Calculated properties

compound & system & functional & remark & result \\
\hline
bare RuAl(110) & Al atom (bonded to 3 N, and to 2 Ru and Al of the surface) of intact adsorbed Al(NMe2)3, coverage 1.00 per nm² & r²SCAN ΔSCF on r²SCAN+rVV10 geometries & its lab check passed, but had no case like this & Al 2p3/2 binding energy shift relative to the substrate peak 1.69 eV; Al 2p3/2 core-level shift excluding final-state screening, relative to the same line of the substrate 1.12 eV; core-hole screening contribution to the Al 2p3/2 BE shift relative to the substrate signal 0.57 eV \\
amorphous Al$_{2}$O$_{3}$ with 7.2 F atoms/nm² & surface Al atom (bonded to F and 3 O, and to 2 F of the adsorbate; 3.4 Å below the adsorbate-free surface's top heavy atom) beside intact adsorbed SiF4, coverage 0.90 per nm² & r²SCAN ΔSCF on r²SCAN+rVV10 geometries & its lab check passed, but had no case like this; one small patch, and a learned potential made the glass; the surface is metastable, as it has a lower form; at best metastable, as a reacted form is lower; a bond of the surface opens & Al 2p3/2 binding energy shift relative to the substrate peak 0.64 eV; Al 2p3/2 core-level shift excluding final-state screening, relative to the same line of the substrate 0.42 eV; core-hole screening contribution to the Al 2p3/2 BE shift relative to the substrate signal 0.22 eV \\
bare Cu(111) & Al atom (in C3H11AlN; bonded to 2 H and N, and to 3 Cu of the surface) of reacted AlH3(NMe3) (split into C3H11AlN (on Cu) and H (on Cu)), coverage 1.14 per nm² & PBEsol ΔSCF on r²SCAN+rVV10 geometries & not checked against measurements; other products may be lower & core-level Al 2p3/2 binding-energy shift (relative to Al bonded to 3 H and N in gaseous AlH3(NMe3), after adding the adsorbate-free surface's work function) -0.56 eV \\
bare, unpassivated (10-10) AlN & surface Al atom (bonded to 4 N, and to Al of the adsorbate; 1.1 Å below the adsorbate-free surface's top heavy atom) beside reacted AlCl3 (split into AlCl2 (on Al and N) and Cl (on Al)), coverage 1.08 per nm² & PBEsol ΔSCF on r²SCAN+rVV10 geometries & its lab check passed, but had no case like this; other products may be lower & Al 2p3/2 binding energy shift relative to the substrate peak 0.26 eV \\
bare amorphous InGaZnO4 & Al atom (bonded to 2 C and Cl, and to O of the surface) of intact adsorbed AlMe2Cl, coverage 0.86 per nm² & r²SCAN ΔSCF on r²SCAN+rVV10 geometries & not checked against measurements; one small patch, and a learned potential made the glass; at best metastable, as a reacted form is lower & Al 2p3/2 core-level shift with respect to Al bound to 2 C and Cl in gaseous dimethylaluminum chloride -1.31 eV; initial-state part of the Al 2p3/2 shift (relative to Al bonded to 2 C and Cl in gaseous AlMe2Cl) -0.14 eV; final-state (screening) part of the Al 2p3/2 shift (relative to Al bonded to 2 C and Cl in gaseous AlMe2Cl) -1.17 eV \\
Si(100)-(2×1), with one Cl on each dimer atom & Al atom (in C2H6Al; bonded to 2 C, and to Cl of the surface) of reacted AlMe3 (split into C2H6AlCl (with Cl from the slab, with no bond to the surface) and CH3 (on Si)), coverage 0.85 per nm² & r²SCAN ΔSCF on r²SCAN+rVV10 geometries & not checked against measurements; other products may be lower & E$_{B}$(Al 2p3/2) − E$_{B}$(Al 2p3/2, Al bonded to 3 C in gaseous AlMe3) -0.02 eV; initial-state part of the Al 2p3/2 shift (relative to Al bonded to 3 C in gaseous AlMe3) 1.22 eV; final-state (screening) part of the Al 2p3/2 shift (relative to Al bonded to 3 C in gaseous AlMe3) -1.24 eV \\
silanol-terminated SiO$_{2}$ (α-cristobalite, (101) face) with 4.9 single ≡Si–OH sites per nm² & Al atom (in C4H9AlO; bonded to O and C, and to 2 O of the surface) of the adsorbed product of the step O-AlMe(OiPr)* + H → O-Al(OiPr)(CH2)* + H2 (earlier: AlMe2(OiPr) monomer binds at O-H and loses Me as CH4), coverage 0.61 per nm² & PBEsol ΔSCF on r²SCAN+rVV10 geometries & not checked against measurements; the product may have lower forms & ΔBE(Al 2p3/2) vs. Al bonded to O and 2 C in AlMe2(OiPr) gas 0.06 eV \\
Ru(0001) slab with an ordered (2×2) overlayer of O adatoms in threefold hcp positions (¼ monolayer) & Al atom (in CH3Al; bonded to C, and to O and 2 Ru of the surface) of reacted AlHMe2 (split into CH4Al (on O and Ru) and CH3 (on Ru)), coverage 0.99 per nm² & RPBE ΔSCF on r²SCAN+rVV10 geometries & not checked against measurements; other products may be lower & core-level Al 2p3/2 binding-energy shift (relative to Al bonded to H and 2 C in gaseous AlHMe2, after adding the adsorbate-free surface's work function) -1.64 eV \\
clean Mo(110) & Al atom (bonded to 2 C and Cl, and to 3 Mo of the surface) of intact adsorbed AlMe2Cl, coverage 0.89 per nm² & PBEsol ΔSCF on r²SCAN+rVV10 geometries & not checked against measurements; at best metastable, as a reacted form is lower & shift in Al 2p3/2 binding energy from that of Al bonded to 2 C and Cl in gas-phase dimethylaluminum chloride (DMAC), after adding the surface's pre-adsorption work function -2.88 eV \\
clean m-HfO$_{2}$(-111) & Al atom (bonded to 3 C, and to O of the surface) of intact adsorbed AlEt3, coverage 0.76 per nm² & r²SCAN ΔSCF on r²SCAN+rVV10 geometries & not checked against measurements & Al 2p3/2 core-level shift relative to Al bonded to 3 C in gas-phase AlEt3 -1.52 eV; initial-state part of the Al 2p3/2 shift (relative to Al bonded to 3 C in gaseous AlEt3) -0.24 eV; final-state (screening) part of the Al 2p3/2 shift (relative to Al bonded to 3 C in gaseous AlEt3) -1.28 eV \\
bare NiSi (010) substrate (Pnma axes, b < a, c) & Al atom (in CH3AlCl; bonded to C and Cl, and to Ni and Si of the surface) of reacted AlMe2Cl (split into CH3AlCl (on Ni and Si) and CH3 (on Si)), coverage 0.89 per nm² & r²SCAN ΔSCF on r²SCAN+rVV10 geometries & not checked against measurements; the thin slab distorts; the surface is metastable, as it has a lower form; other products may be lower & shift in Al 2p3/2 binding energy from that of Al bonded to 2 C and Cl in gas-phase dimethylaluminum chloride (DMAC), after adding the surface's pre-adsorption work function -2.89 eV; initial-state part of the Al 2p3/2 shift (relative to Al bonded to 2 C and Cl in gaseous AlMe2Cl, after adding the adsorbate-free surface's work function) 0.37 eV; final-state (screening) part of the Al 2p3/2 shift (relative to Al bonded to 2 C and Cl in gaseous AlMe2Cl, after adding the adsorbate-free surface's work function) -3.26 eV \\
bare, unpassivated (110) NiAl & surface Al atom (bonded to 6 Ni and 4 Al, and to O of the adsorbate; 0.1 Å above the adsorbate-free surface's top heavy atom; one of 2 alike) beside intact adsorbed O3, coverage 1.08 per nm² & PBEsol ΔSCF on r²SCAN+rVV10 geometries & its lab check passed, but had no case like this; at best metastable, as a reacted form is lower & Al 2p3/2 binding energy shift relative to the substrate peak 0.35 eV \\